DFT results

Br₆EuNa₃ (R3)
functional: r²SCAN+rVV10 shifted to the HSE06 gap
refractive index at long wavelengths: 1.90
electronic permittivity: 3.61
refractive index at 589 nm: 1.58
birefringence at long wavelengths: 0.041
birefringence at 589 nm: 0.468
onset of direct absorption at 1 per μm: 1.56 eV

CuGaF6 (C2/m)
functional: r²SCAN+rVV10 shifted to the HSE06 gap
refractive index at long wavelengths: 1.67
electronic permittivity: 2.78
refractive index at 589 nm: 1.72
birefringence at long wavelengths: 0.140
birefringence at 589 nm: 0.163
Abbe number: 17